Calculated properties

crystal & system & functional & effective coordination number of C & mean bond length of C [Å] & effective coordination number of Zr & mean bond length of Zr [Å] & effective coordination number of O & mean bond length of O [Å] \\
\hline
ZrO2 in the antipolar Pbca structure with a cation-site C doping level of 6.25% & zero stress, one Zr30C2O64 special quasirandom structure (SQS) & r2SCAN+rVV10 & 3.0 & 1.289 & 6.7 & 2.144 & 3.1 & 2.058 \\